Computed values

the water-solvated [Pt(C$_{5}$H$_{7}$O$_{2}$)(OH)$_{3}$(H$_{2}$O)$_{2}$] complex (octahedral, singlet, ligand bound by 1 C; ligand, in any protonation state: acetylacetonate) was studied in B3LYP-D4/C-PCM with 12 explicit outer waters, where its mean bond length from Pt to the ligand's C equals 2.078 Å, its mean bond length from Pt to hydroxide equals 2.009 Å, its mean bond length from Pt to water equals 2.148 Å, its number of hydrogen bonds donated to the outer waters equals 5 and its number of hydrogen bonds accepted from the outer waters equals 7.